Simulation summary

LAK on r²SCAN geometries gives a Ga atom (bonded to 4 O; to 5 O without the defect; 2.16 Å from the defect) at an O vacancy holding one H (charge +1; as H on metal; the missing O was bonded to 1 In, 2 Ga and 1 Zn; nearest metals Zn at 2.0 Å, Ga at 2.2 Å, In at 2.3 Å, Zn at 3.3 Å and Ga at 3.4 Å) in am-InGaZnO4 (remark: such values missed their lab check; a learned potential made the glass; includes a lasting rearrangement of the glass) a ⁷¹Ga NMR quadrupolar coupling parameter C_Q of 22.0 MHz.
r²SCAN+rVV10 gives GaN (wurtzite), Li content 8.33% and P content 8.33% of cation sites (no applied stress, one SQS realization with cell contents Ga40Li4P4N48) an average volume per cation of 22.25 Å^3, an axial ratio c/a of 1.631 and a ū (cell-averaged internal parameter) of 0.3784.
r2SCAN gives the bcc Mo(110) / CrB-type HfAl(001) junction (stack given from the bottom up, 12/5 in-plane cell matching, maximum strain 2.6%, parallel close-packed rows) (remark: this method missed its lab check; an idealized interface; it has moments that may be an artifact) a work of adhesion between lower Mo and upper HfAl of 3.86 J m⁻².
optB88-vdW//rev-vdW-DF2 gives the reaction Si(CH3)(OC(CH3)(CHC(CH3)(O)))* → acac* + SiCH3* on Ni(111) (acac: acetylacetonate) (remark: the same calculation in rev-vdW-DF2 missed its lab check; the saddle has no imaginary mode on a rigid slab) a forward activation barrier from the adsorbed reactant of 0.71 eV.
r²SCAN ΔSCF on r²SCAN+rVV10 geometries gives a Ru atom (bonded to H and 10 C) of intact adsorbed (2,4-dimethylpentadienyl)(ethylcyclopentadienyl)ruthenium on dried amorphous SiO2, with strained, exposed Si and 1.4 free OH per nm² (coverage 0.69 per nm²) (remark: not checked against measurements; one small patch, and a learned potential made the glass; the surface is metastable, as it has a lower form; less sure for a transition metal in a compound) a core-level Ru 3d5/2 binding-energy shift (relative to Ru bonded to 10 C in gaseous Ru(EtCp)(dmpd)) of 1.97 eV, an initial-state part of the Ru 3d5/2 shift (relative to Ru bonded to 10 C in gaseous Ru(EtCp)(dmpd)) of 2.62 eV and a final-state (screening) part of the Ru 3d5/2 shift (relative to Ru bonded to 10 C in gaseous Ru(EtCp)(dmpd)) of -0.65 eV.
transition-state theory on rev-vdW-DF2//r²SCAN+rVV10 predicts that the reaction Mo(CO)6 → Mo(CO)5* + CO on amorphous HfO2 with 6.7 OH per nm² (1.19 nm² cell, gas at 10 Pa) (remark: this method missed its lab check on sticking probabilities; one patch of a glass that a learned potential made) has an activation energy for reaction out of the adsorbed state from the Arrhenius equation at 250 °C of 1.11 eV, a decadic logarithm of the rate coefficient in s⁻¹ for reaction out of the adsorbed state at 250 °C of 2.1, a log10 of the rate constant of the reverse reaction in s⁻¹ at 250 °C of 7.9 and a log10 γ (γ = reaction probability per collision) at 250 °C of -10.4.
rev-vdW-DF2 gives the reaction C2H5* → CH3CH* + H* on Al/Ir-terminated IrAl(110) (remark: this method missed its lab check) a forward activation barrier from the adsorbed reactant of 0.46 eV.
r2SCAN predicts that a freestanding 0.62 nm thick membrane with (111) surface orientation, made of nickel disilicide (NiSi2) (space group Fm-3m, no. 225) (6 atomic layers, Si termination top and bottom, bulk-truncated d12(Si–Ni) = 0.78 Å, ordered F adatoms (8 nm⁻²) on the top face only, 300 K, I ∥ [10-1]) (remark: not checked against measurements) has a ballistic conductance per unit width at E − EF = -0.2 eV of 7.42 G₀/nm, a ballistic conductance per unit width at E − EF = -0.1 eV of 6.96 G₀/nm, a ballistic conductance per unit width at E − EF = +0.1 eV of 3.94 G₀/nm and a ballistic conductance per unit width at E − EF = +0.2 eV of 3.45 G₀/nm.